{"formula": "ordered AlP0.2As0.8", "sg": "Cm", "case": "Sn-for-As substitution (site 2 of 2), 1 in every 12 substituted", "xc": "DFT-PBE", "a-axis lattice constant [Å]": 7.011, "length of lattice vector b [Å]": 20.29, "unit-cell parameter c [Å]": 4.040, "mean distance between the dopant and its 4 nearest neighbours [Å]": 2.627, "per-atom volume change ΔV/V0 [%]": 1.926}
{"formula": "NbSe2", "sg": "P63/mmc", "case": "sheet, 1 layer", "xc": "PBE+D3(BJ)", "density of states N(E) averaged over approximately EF ± 0.2 eV [states/eV per atom]": 0.692}